Simulation summary

Crystal, Symmetry, System, Theory, Remark, Result, experimental value
Nb2CuAl3, P63/mmc, "Pd substituting for Cu, 25% Pd", optB88-vdW, -, density of states within about 0.4 eV of the Fermi level 0.391 states/eV per atom, -
Y4PtAu3, No. 25, "copper-for-gold substitution (site 1 of 3), sublattice concentration 1/12", r²SCAN, -, density of states within about 0.4 eV of the Fermi level 0.648 states/eV per atom, -
D022 MoNi3, I4/mmm, "neutral Mo vacancy, 36-atom cell", r²SCAN+rVV10, -, density of states within about 0.4 eV of the Fermi level 0.746 states/eV per atom, -
Ba3Zn4Si4, Immm, "neutral Si-on-Zn antisite (4-fold site), 33-atom cell", HSE, -, density of states within about 0.4 eV of the Fermi level 0.261 states/eV per atom, -
Ru3Ir (100) surface, No. 44, 4.1 Å slab, LDA, doubtful: it includes the strain energy of another functional's geometry, surface energy 4.0 J/m², -
InAl4AsSb4, No. 160, -, HISS, -, calculated smallest direct gap 0.821 eV; hole mass (harmonic mean over directions) 0.216 m_e, -
Sr2Cu2Zn (100) surface, No. 71, 6.3 Å slab, r²SCAN+SOC, -, work function 2.6 eV, -
VNiGa, No. 107, "neutral vanadium-on-nickel antisite defect, 27-atom supercell", r²SCAN, doubtful, density of states within about 0.4 eV of the Fermi level 0.662 states/eV per atom; spin polarisation near the Fermi level -4.64 %; net spin moment of the cell 3.843 μB; largest spin moment on one atom 1.655 μB, -
LaFe2Ga9, No. 191, -, TASK, -, density of states within about 0.4 eV of the Fermi level 0.370 states/eV per atom, -
Y4PtZn2Al (11-20) surface, No. 166, 5.0 Å slab, HSE, -, calculated band gap 0.0 eV, -
TiMoSeTe3, No. 12, "two-dimensional crystal, 1L", r²SCAN, doubtful, work function 5.2 eV, -
hexagonal boron nitride, -, "two-dimensional crystal, 1L", r²SCAN+rVV10, -, electron affinity 0.9 eV, "BN (cubic, F-43m): electron affinity -0.3 eV"